Computed values

## Nb4CN3 (Pm-3m)
PBEsol+SOC results
density of states within about 0.2 eV of the Fermi energy: 0.475 states/eV per atom